compound; space group; case; method; result; lab value
Rb2NaCaF6; Fm-3m, #225; at 3 gigapascals; HSE06; lowest optical phonon at the zone centre (negative if imaginary) -42.46 cm⁻¹; -
AlN; F-43m, #216; +3% uniaxial deformation along [001]; r2SCAN; "density 3.237 g/cm³; mean distance to the nearest neighbour 1.898 Å; shortest distance from Al to its first shell of neighbours 1.898 Å; longest distance from Al to its first shell of neighbours 1.898 Å; mean transverse strain -0.977 %"; unstrained AlN (P63mc): density 3.255 g/cm³ (ceramic, 98-99.8% purity)
Ga7PAs4Sb2; R3m, #160; -; GFN1-xTB (tight binding); volume 25.2 Å³/atom; -
Cs3K2AuSb2; R-3m; -1.2% biaxial strain in the (0001) plane; optB88-vdW; volume 40.9 Å³/atom; -